Calculated properties

With rVV10, we obtain for a neutral Mo vacancy (next to 5 Se and 1 Te) in Ta2Mo2Se7Te [Pm] (24-atom cell, from the pure elements) a formation energy E_f of 2.7 eV.

Calculations on CsO₄I [I4₁/amd, tetragonal] with r²SCAN yield an average electron effective mass of 0.68 mₑ.

With HSE06, we obtain for the point defect Sr_Ba in La₂BaS₄ [I-42d, tetragonal] (site fraction 1/4) a computed largest E_g near the Fermi energy of 3.058 eV and a computed electronic gap between occupied and empty levels of 3.058 eV.

Calculations on the point defect Ga_Zn (site 1 of 3) in Zn₃MgS₄ [Cm, monoclinic] (site fraction 1/12) with vdW-DF-C09 (remark: doubtful: the moment doesn't fit the electron count, so bands are partly filled on this k-mesh) yield a net spin magnetisation per cell of 0.555 μB and a largest local magnetic moment (spin contribution) of 0.169 μB.

Calculations on VRhNiZn [P4mm] with PET-OMat-S (machine-learned potential) yield an enthalpy of formation of -0.3 eV per atom.

Calculations on W₂Ta(001) [C2/m, monoclinic] (6.1 Å slab) with EAM (force field) yield an E_surf of 2.7 J/m^2.

Calculations on Mo₂WNb(100) [Immm, orthorhombic] (9.5 Å slab) with r2SCAN+rVV10 yield an E_surf of 4.0 J/m^2.

Calculations on Sn₂BaTe₃(010) [P-1, triclinic] (14.0 Å slab) with HSE12s yield a computed E_g^dir of 1.151 eV.

Calculations on Ga₂Pd₂PtRh(110) [Pmc2₁, orthorhombic] (10.8 Å slab) with PBEsol yield a computed bandgap energy of 0.0 eV.

With r²SCAN, we obtain for a neutral He interstitial in Ba2Ti2O5 [P4/mmm] (36-atom cell) a largest atomic shift in the host crystal of 0.122 Å.

Calculations on Ni₃Hf₂ [Cmce, orthorhombic] with PET-OMat-S (machine-learned potential) yield an enthalpy of formation of -0.4 eV per atom.

Calculations on Mg substituting for In in HfAuIn [P-6m2] (1 in 12) with PBEsol (remark: doubtful) yield a substitution energy E_sub of 0.2 eV.

Calculations on O substituting for C in CV2 [P-3m1] (1 in 9) with HISS yield a density of electronic states g(E) within roughly 0.4 eV on either side of the Fermi level of 0.387 states/eV per atom.

With HISS, we obtain for SnNb₂(001) [I4/mmm, tetragonal] (13.6 Å slab) a computed bandgap energy of 0.0 eV.

Calculations on a neutral Se-on-S antisite in Ba4SSe3 [R-3m] (32-atom cell, from the pure elements) with r²SCAN yield a formation energy E_f of 0.1 eV.

Calculations on GaRh₂CaGe [P4/nmm, tetragonal] with PBEsol yield a computed bandgap energy of 0.0 eV.

Calculations on CuIrO₄(110) [I4₁md, tetragonal] (4.4 Å slab) with HSE06 (remark: doubtful: it includes the strain energy of another functional's geometry) yield an E_surf of 0.9 J/m^2.

Calculations on Zr₃Hf₂Se₄Te₆ [Cm, monoclinic] with vdW-DF3-opt2 yield a density of electronic states g(E) within roughly 0.4 eV on either side of the Fermi level of 0.272 states/eV per atom.

Calculations on a sheet of SiC [R3m] (1 layer) with HSE06+BSE yield an exciton binding energy (lowest direct state) of 1.178 eV and a first bright exciton energy E_X of 2.194 eV.

Calculations on Ni₂Sc₃Mg(110) [P4/mmm, tetragonal] (8.9 Å slab) with LDA yield a work function Φ of 3.5 eV.

With SCAN+rVV10, we obtain for Fe₂Cs₂I₅Br [Cm, monoclinic] (remark: doubtful) an average electron effective mass of 6.01 mₑ.

With HISS, we obtain for the (100) surface of Pt4Pd4Bi [I4/mmm] (8.5 Å film) (remark: doubtful: it includes the strain energy of another functional's geometry) an E_surf of 1.5 J/m^2.

Calculations on Ni₄Ru [I4/m, tetragonal] with HSE06 (remark: doubtful: it includes the strain energy of another functional's geometry) yield an enthalpy of formation of 0.3 eV per atom.

With WC, we obtain for the point defect Pt_Ir in Ni₂Ir [I4/mmm, tetragonal] (doped with 20% platinum) a density of electronic states g(E) within roughly 0.4 eV on either side of the Fermi level of 1.734 states/eV per atom.

With PBEsol, we obtain for Se substituting for Te (6-fold site) in a sheet of GdTe3 (1 in 24) a density of electronic states g(E) within roughly 0.4 eV on either side of the Fermi level of 0.329 states/eV per atom, a net spin magnetisation per cell of 55.53 μB and a largest local magnetic moment (spin contribution) of 6.972 μB.

Calculations on GaCo₄Y₄(010) [C2/m, monoclinic] (8.0 Å slab) with PBEsol yield a work function Φ of 3.3 eV.

Calculations on a (001) film of NiSi (about 8 Å thick) with PBEsol yield a work function Φ of 4.5 eV.

Calculations on Sn₄CuAuPd₂(11-20) [P-3m1, trigonal] (10.3 Å slab) with PET-MAD-S 1.6 (machine-learned potential) yield an E_surf of 0.9 J/m^2.

Calculations on the point defect Lu_Sc (site 2 of 3) in HfSc₃C₂Sb₂ [P3m1, trigonal] (site fraction 1/12) with PBEsol yield a substitution energy E_sub of 0.2 eV.

Calculations on B substituting for Ge in Mg2GeO4 [Fd-3m] (1 in 8) with HISS yield a net spin magnetisation per cell of 1 μB and a largest local magnetic moment (spin contribution) of 0.197 μB.

Calculations on Ga substituting for Pb (site 2 of 2) in Pb6Se5 [C2/m] (1 in 18) with r²SCAN yield an a-axis length of 7.380 Å, a unit-cell parameter b of 12.88 Å, a c-axis length of 7.498 Å, an average distance from the dopant site to its 5 nearest neighbors of 3.010 Å and a change in cell volume per atom of -0.243 %.

With rev-vdW-DF2, we obtain for In₈AuPd₆(10-11) [R-3, rhombohedral] (12.5 Å slab) a work function Φ of 4.5 eV.